Computed values

With PBEsol, we obtain for orthorhombic Ag6ZnSn (Pmm2, orthorhombic) a cell volume per atom of 17.1 Å³/atom.

Calculations on orthorhombic ordered W0.5Mo0.5N (Pmm2, orthorhombic) (biaxial ε_∥ = +1%, (010) plane) with LDA yield a theoretical band-gap energy of 0.00 eV.